formula & space group & theory & crystal density [g cm⁻³] & mean nearest-neighbour distance [angstrom] & lattice parameter a [angstrom] & cell length b [angstrom] & cell parameter along the c axis [angstrom] & mean Mo-site bond distance (CN = 4) [angstrom] \\
\hline
orthorhombic MoWO₅ & Pmc2₁, No. 26 & PBEsol & 5.121 & 1.820 & 3.572 & 11.79 & 5.542 & 1.869 \\